Simulation summary

Cs2ZnSnTe4 (C2/c)
functional: Slack's formula on r2SCAN+rVV10's elastic constants
phonon thermal conductivity at room temperature (Slack model): 0.1 W/mK

monoclinic ordered Cs3CuSiTe3.5Se0.5 (Cm, No. 8)
functional: Slack's formula on r2SCAN's elastic constants
phonon thermal conductivity at room temperature (Slack model): 0.3 W/mK